Computed values

PBEsol run on hexagonal GaAuZr (P6_3mc, hexagonal) finished: incompressibility = 137 GPa
PBEsol run on orthorhombic InSc6N7 (Immm, orthorhombic) finished: incompressibility = 208 GPa